Calculated properties

CHGNet 0.3.0 (machine-learned potential) run on CaMg₂AsSb (P3m1, no. 156) finished: cell volume per atom = 26.4 Å3/atom